## clean (100) surface of TiN, reaction [C2H2N3]* + Mo(CO)6 → [C2H2N3]Mo(CO)5* + CO at a full inhibitor layer of 1,2,4-triazole (bound by triazole → C2H2N3* + ½ H2; 5.6 per nm²), less one molecule per cell,, 1.78 nm² cell
rev-vdW-DF2//r2SCAN+rVV10 results
remark: not checked against measurements
adsorbed-product state energy with respect to the isolated reactants: -0.03 eV
net reaction energy with reactants and products at infinite separation: 0.13 eV

## amorphous MoO3 with 4.1 OH per nm² (a model of molybdenum's native oxide), reaction O-H* + Hf(MeCp)2Me2 → O-Hf(MeCp)Me2* + MeCpH (Hf(MeCp)2Me2 = dimethylbis(methylcyclopentadienyl)hafnium), 1.46 nm² cell
optB88-vdW//r2SCAN+rVV10 results
remark: not checked against measurements; one patch of a glass that a learned potential made
net reaction energy with reactants and products at infinite separation: -1.00 eV

## aminated monoclinic HfO2(001), with 3.8 bridging NH2 and 3.8 bridging OH per nm², reaction N-H* + MoO2Cl2 → N-MoO2Cl* + HCl at a full inhibitor layer of aniline (bound by aniline + NH2* → C6H6N* + NH3; 3.8 per nm²), less one molecule per cell,, 1.06 nm² cell
ωB97M-V//r2SCAN+rVV10 results
remark: not checked against measurements; the slab has a lower form
adsorbed-product state energy with respect to the isolated reactants: -1.38 eV
net reaction energy with reactants and products at infinite separation: -0.73 eV

## clean Ru(0001), reaction imidazole → C3H3N2* + H* (by C-H scission), 1.01 nm² cell
rev-vdW-DF2//r2SCAN+rVV10 results
remark: not checked against measurements
adsorbed-product state energy with respect to the isolated reactants: -2.02 eV

## clean W(110), reaction CHO2* + H2 → HCOOH + H* at a full inhibitor layer of HCOOH (bound by HCOOH → CHO2* + ½ H2; 7.4 per nm²), 1.48 nm² cell
rev-vdW-DF2//r2SCAN+rVV10 results
remark: r2SCAN+rVV10 missed its lab check on layers' densities and losses
adsorbed-product state energy with respect to the isolated reactants: 0.79 eV
net reaction energy with reactants and products at infinite separation: 1.77 eV
E_des of the gaseous product: 0.98 eV

## amorphous SiO2 with 4.1 OH per nm², carrying the product of O-H* + Mo(MeCp)(CO)2(NO) → O-Mo(CO)2(NO)* + MeCpH, reaction Mo(CO)2(NO)* + H2 → Mo(CO)(NO)(H2)* + CO, 1.45 nm² cell
ωB97M-V//r2SCAN+rVV10 results
remark: not checked against measurements; one patch of a glass that a learned potential made; the slab has a lower form
adsorbed-product state energy with respect to the isolated reactants: 0.74 eV
net reaction energy with reactants and products at infinite separation: 1.03 eV
E_des of the gaseous product: 0.29 eV

## clean Cu(100), reaction MoCl5 → MoCl4* + Cl*, 1.01 nm² cell
RPBE//r2SCAN+rVV10 results
remark: not checked against measurements
adsorbed-product state energy with respect to the isolated reactants: -1.64 eV

## clean Mo(110), reaction MoF6 → MoF4* + F* + F* at a full inhibitor layer of trimethoxy(propyl)silane (bound by Si(nPr)(OMe)3 → SiC5H13O2* + CH2O* + ½ H2; 2.0 per nm²), less one molecule per cell,, 1.54 nm² cell
r2SCAN+rVV10 results
remark: not checked against measurements
adsorbed-product state energy with respect to the isolated reactants: -5.10 eV

## amorphous Al₂O₃ surface bearing 7.2 OH groups per nm², reaction O-H* + MoCl5 → O-MoCl4* + HCl at a full inhibitor layer of FC6H4NH2 (bound by FC6H4NH2 + OH* → C6H5NF* + H2O; 3.6 per nm²), 1.11 nm² cell
HSE06-D3(BJ)//r2SCAN+rVV10 results
remark: not checked against measurements; one patch of a glass that a learned potential made; the slab has a lower form
net reaction energy with reactants and products at infinite separation: -0.07 eV